Computed values

compound; symmetry; case; method; remark; result
reaction in which H₂O₂ oxidizes the Si-Si bond of the silicon model cluster Si(SiH₃)F₂-SiH₃ in water; -; multistep oxidation, 1 extra explicit water, 1 M etchant; r2SCAN-D4/SMD//B3LYP-D4; this method missed its lab check; "Gibbs free energy of the reactant complex relative to the separated reactants at 25 °C 22.7 kJ mol⁻¹; free energy of the Si–O bond-forming transition state TS1 relative to the isolated reactants at 25 °C 67.7 kJ mol⁻¹; Gibbs free energy of the first intermediate (adduct) relative to the separated reactants at 25 °C 56.0 kJ mol⁻¹; ΔG‡(TS2, H transfer) measured from the separated reactants at 25 °C 93.3 kJ mol⁻¹; Gibbs free energy of the second intermediate (adduct) relative to the separated reactants at 25 °C 55.3 kJ mol⁻¹; ΔG of the product complex vs. separated reactants (25 °C) -520.2 kJ mol⁻¹"
the product complex of the gas-phase ligand exchange Al(CH3)2Cl + Al(N(CH3)2)3 → Al(N(CH3)2)(CH3)2 + Al(N(CH3)2)2Cl; -; singlet; ωB97X-D3(BJ); -; "entropy relative to the separated reactants at 298 K and 1 bar -220.7 J/(mol K); bond length d_Al–N of the additional bond between the two reacting species 1.97 Å; MBO of the extra Al–N bond between the two reactants 0.60; q_Hirshfeld (first reactant fragment) -0.21 e"
amorphous InGaZnO₄ surface model (OH coverage = 6.9 nm⁻²); -; band of the bend of OH bonded to two Ga (one mode per cell) at the reacting site after the step O-GaMe2* + H2O → O-GaMe(OH)* + CH4 (earlier: GaMe3 binds at O-H and loses Me as CH4), 1.2 nm² surface cell; PBEsol; "such values missed their lab check in r2SCAN+rVV10; one small patch, and a learned potential made the glass; the product may have lower forms"; harmonic frequency 892 1/cm
gaseous FeBr(CO)3; -; name: bromotricarbonyliron; binary-encounter-Bethe (BEB) theory on Hartree-Fock orbitals with an ωB97M-V threshold; "not checked against measurements; a ground state's spin is unsure"; "total EI cross section (12 eV) 0.850 Å²; total EI cross section (15 eV) 2.20 Å²"
surface reaction Si₃H₈* → SiH₃SiH₂SiH₂* + H* over Si-terminated CoSi₂(111) with a preadsorbed ethylcyclopentadienyl density of 3.4 per nm²; -; supercell area of 1.49 nm²; r2SCAN+rVV10//rev-vdW-DF2; "the same calculation in rev-vdW-DF2 missed its lab check on clean surfaces' barriers; the layer has a lower arrangement that the search missed; the barrier may be too high, as the path starts above the reactants' lowest state; the clean surface's cell may differ in width; the clean surface's value is doubtful"; transition-state energy relative to that on the clean surface, both referenced to the gas phase 1.50 eV
(100) slab of the tetragonal P42/nmc polymorph of ZrO₂ between short-circuited Pt(110) capacitor plates; -; 8 cation planes, film clamped to the polar phase's lattice, pseudocubic indices, fourfold axis in-plane along the polar phase's long axis, fcc Pt strained to the film, abrupt single-domain model; RPBE on r2SCAN+rVV10 geometries; "not checked against measurements; the electrode is strained by up to 5.3%; an electrode reconstructed"; abs(Ez) in the film 0.2 MV/cm
wurtzite ZnO; P63mc; Ag on Zn's site next to Al on Zn's site, charge 0, C1 symmetry, local vibrational mode: the highest of 8, mainly a stretch of O-Al; r²SCAN; its lab check passed, but had no case like this; "harmonic vibrational frequency 771 1/cm; harmonic wavenumber after ¹⁶O → ¹⁸O isotopic substitution of one oxygen atom 1.75 Å from the defect's aluminum 746 1/cm"
cubic RuSi; Pm-3m, No. 221; vacancy-assisted Ti migration, substitutional on the Si site, paired with V_Si; optB86b-vdW on r2SCAN geometries; the same calculation in r2SCAN missed its lab check; activation energy of diffusion at a fixed vacancy concentration 3.56 eV
non-crystalline In-Ga oxide of metal composition In:Ga = 2:1; -; "In atom (bonded to 6 O; to 5 O without the defect; 2.84 Å from the defect) at two interstitial H from a split H2 (charge 0; as one H on metal and a hydroxyl; the metals nearest to either H are In at 1.8 Å, Ga at 2.6 Å, In at 2.7 Å, In at 2.7 Å and In at 2.8 Å)"; r²SCAN; "not checked against measurements; a learned potential made the glass; with the core hole its sign may differ"; "In 1s XPS binding energy shift (initial-state approximation) referenced to the mean of all In sites in the defect-free film 0.03 eV; initial-state In 1s core-level shift (CLS) from the same atom's binding energy in the pristine structure 0.00 eV"
short-circuited Au(001)/PbZr₀.₅Ti₀.₅O₃(001)/Au(001) capacitor with a tetragonal P4mm film; -; 17 cation monolayers, terminated by (Zr,Ti)O₂ planes, ordered alloy, strained fcc Au fitted to the film, sharp single-domain model; LDA on r2SCAN+rVV10 geometries; "the same calculation in HSE06 missed its lab check; sensitive to the k-mesh"; "n-type SBH (polarization away from the interface) 1.70 eV; n-type Schottky barrier with polarisation pointing towards the interface 0.57 eV; hole barrier Φh at the interface with negative bound polarization charge 0.66 eV; hole injection barrier at the electrode to which the polarization points 1.79 eV"
NiSi; Pnma; MnP-type structure, axes b < a < c, in uniaxial strain normal to (001), lateral lattice held; r²SCAN; "the structure may change to another form before the highest stress; past the first instability in r2SCAN"; "smallest nickel–silicon separation at maximum stress between atoms that were neighbours at zero strain 2.43 Å; length of the longest original Ni–Si bond at the stress maximum 2.75 Å"
the reaction COOH* → CO2* + H* on Si-terminated HfSi(210) (axes b < c < a); -; -; harmonic transition-state theory on r2SCAN+rVV10//rev-vdW-DF2; the same calculation in rev-vdW-DF2 missed its lab check on barriers; "log10 kf(200 °C) in s⁻¹ 8.5; log10 kf(300 °C) in s⁻¹ 9.3; log10 kf(400 °C) in s⁻¹ 9.8; log10 of the reverse rate constant in s⁻¹ at 300 °C, per site at unit coverages 1.9"
baddeleyite-type HfO₂; -; vanadium on the Hf site, charge -1, spin 1, about C1 symmetry, nucleus: O with 3 Hf at 2.12 to 2.21 Å and 1 V at 2.18 Å, 2.18 Å from the atom with the most spin; HSE06; -; "¹⁷O HFC principal value Aii (lowest in magnitude) 0.41 MHz; ¹⁷O principal hyperfine coupling constant (middle by magnitude) 1.97 MHz; ¹⁷O HFC principal value Aii (greatest in magnitude) 4.08 MHz; A_iso^core(¹⁷O) -0.05 MHz"
4H-CSi; P6₃mc, No. 186; Ir on the Si site, 4H polytype, charge 0, spin 1/2, on the hexagonal site of Si, about Cs symmetry, nucleus: Si with 4 C at 1.86 to 1.88 Å, 3.11 Å from the atom with the most spin, mean of 2 alike; HSE06; -; "net unpaired spin inside the atomic Voronoi polyhedron 0.031 electrons; integrated s spin density inside the atomic PAW sphere 0.003 electrons; integrated p spin density inside the atomic PAW sphere 0.002 electrons; d-projected spin magnetization within the atom's PAW sphere 0.008 electrons"
CH₃CCH adsorbed on the Rh(100) surface; -; -; rev-vdW-DF2; -; "ΔE_ZPE,ads 0.03 eV; net adsorbate charge (Bader partitioning of the electron density) -0.28 e; ΔΦ (after minus before adsorption) at one adsorbate per 1.16 nm² -0.41 eV; largest harmonic frequency of the adsorbed species 3008 1/cm"
the reaction AlH(CH3)2* → AlH(CH3)* + CH3* on Al-terminated RuAl(100) precovered with 2.5 (EtCp) per nm²; -; 1.61 nm² cell; RPBE//rev-vdW-DF2; "the layer rearranges into a higher form than its reference, and a lower one may exist; the barrier may be too high, as the path starts above the reactants' lowest state; the search may have missed a lower arrangement of the layer; the barrier may be too low, as DFT didn't follow the whole path; the reactant is unbound in this method, so this means little"; activation barrier relative to the adsorbed reactant 1.89 eV
gaseous TeH(SH); -; name: hydrido(sulfanyl)tellurium; binary-encounter-Bethe (BEB) theory on Hartree-Fock orbitals with an ωB97M-V threshold; this method missed its lab check; maximum total electron ionization cross section σ_max 9.71 Å²
non-crystalline In–Ga–Zn oxide with [In]:[Ga]:[Zn] = 3:2:1; -; metal atom (of those within 4 Å) whose 1s level changes most at an O vacancy (charge +2); HSE06 on r2SCAN geometries; "such values missed their lab check, which had only other elements; a learned potential made the glass; some sites aren't minima in HSE06; some sites include a lasting rearrangement of the glass"; "mean magnitude of the ¹¹⁵In quadrupolar coupling constant C_Q over 18 sites where that atom is In 277 MHz; magnitude of the ¹¹⁵In NQCC C_Q, lowest of 18 In-occupied sites 193 MHz; max abs(C_Q) for ¹¹⁵In over 18 sites where that atom is In 366 MHz; 1σ spread in the magnitude of C_Q(¹¹⁵In) across 18 In sites 52 MHz"
gas-phase abstraction Mo((CH3)3CN)2(N(CH3)2)2 + OH → Mo((CH3)3CN)2(CH3NCH2)(N(CH3)2) + H2O; -; -; PW6B95-D3(BJ)//ωB97X-D3(BJ); the same calculation in ωB97M-V missed its lab check on transition metals' reaction enthalpies; heat of reaction ΔH at 298 K -126.9 kJ mol⁻¹
aqueous etch step in which HF₂⁻ breaks the Si-O bond of the Si(C₂H₅)(CH₃)₂-OSiH₃ cluster (a model for a silylated oxide or low-k layer); -; 3 additional explicit H₂O, etchant at 1 mol L⁻¹, associative reaction path; ωB97M-V/SMD//B3LYP-D4; this method missed its lab check; "electronic part (gas phase) of the Gibbs activation barrier at 25 °C -30.1 kJ mol⁻¹; continuum solvation contribution to the Gibbs energy of activation at 25 °C 51.6 kJ mol⁻¹; vibrational zero-point term in the activation Gibbs energy at T = 25 °C 11.1 kJ mol⁻¹; thermal enthalpy contribution to the Gibbs free energy of activation at 25 °C 0.7 kJ mol⁻¹; −TΔS contribution to ΔG‡ at 25 °C 52.8 kJ mol⁻¹"
bare Ge(100) showing the p(2×2) buckled-dimer structure; -; "reaction AlMe2* → AlMe* + Me* (further dissociation; following AlMe3 → AlMe2* + Me*; the grafted Al is bonded to two Ge of the surface), 1.28 nm² supercell"; RPBE//r2SCAN+rVV10; not checked against measurements; "activation energy 0.84 eV; reverse barrier 0.86 eV"
the gas-phase dissociative electron attachment e⁻ + BMe3(SMe2) → BMe2(SMe2)⁻ (as loosely held pieces) + CH3; -; -; B2GP-PLYP-D3(BJ)//ωB97X-D3(BJ); not checked against measurements; thermochemical reaction threshold ΔE(0 K) 2.65 eV
2H-AlN; -; Mo in an interstitial position, charge state q = 0; PBEsol (partly with r2SCAN force constants) + T-matrix; "not checked against measurements; from a small supercell, whose images affect the defect strongly"; lowest-lying phonon scattering resonance frequency, phase-shift derived, sharp or broad 6.4 THz
ordered Hf₀.₅Zr₀.₅O₂; Pc, No. 7; Ta on the Hf site, polar orthorhombic phase, Hf and Zr in alternate (001) planes, charge 0, spin 1/2, about C1 symmetry, nucleus: Ta with 7 O at 2.03 to 2.27 Å, part of the defect and with the most spin; PBEsol on HSE06 geometries; -; net unpaired spin inside the atomic Voronoi polyhedron 0.550 electrons